First-principles data

freestanding (001)-oriented monoclinic Hf$_{0.5}$Zr$_{0.5}$O$_2$ (P21/c) thin film with a thickness of 2 cation layers, Hf and Zr in alternate planes, with 2 × (O replaced by 2 F) on each face per 27 Å² cell / r2SCAN+rVV10 (remark: not checked against measurements) / magnitude of the difference between its faces' vacuum levels: 0.06 eV